Computed values

| compound | space group | method | shear modulus (Hill average) [GPa] | Young's modulus (Hill average) [GPa] | elastic constant C11 [GPa] | elastic constant C12 [GPa] | elastic constant C44 [GPa] | Poisson's ratio (Hill average) |
|---|---|---|---|---|---|---|---|---|
| Sc6Sn2N | Fm-3m, cubic | PET-OMAD-S (machine-learned potential) | 45.52 | 115.2 | 128.1 | 58.42 | 54.43 | 0.265 |